PET-OMAD-S (machine-learned potential) gives HfTi₃N₄ (space group No. 221) an enthalpy of mixing ΔH_mix from the Fm3̄m end members HfN and TiN of 27.66 meV atom⁻¹.